Computed values

Task: estimate the rev-vdW-DF2 result for orthorhombic LuCl₃ (space group Pmmn, no. 59).
Answer: median energy of optical excitations 8.411 eV

Task: estimate the r2SCAN meta-GGA result for cubic Ta₃Ba₄LiO₁₂ (space group Im-3m, no. 229).
Answer: median energy of optical excitations 8.766 eV